First-principles data

ZnCd3S4 [P63mc] by BLYP (remark: doubtful: it includes the strain energy of another functional's geometry) -> formation energy referenced to the P63mc phases of CdS and ZnS 8.142 meV per atom
ordered Zn₀.₇₅Cd₀.₂₅S [P6₃mc] by PET-OMat-S (machine-learned potential) -> formation energy referenced to the P63mc phases of CdS and ZnS 10.61 meV per atom
ordered Zn₀.₅Cd₀.₅S [Pmc2₁] by hybrid DFT (HSE06) (remark: doubtful: it includes the strain energy of another functional's geometry) -> formation energy referenced to the P63mc phases of CdS and ZnS 10.75 meV per atom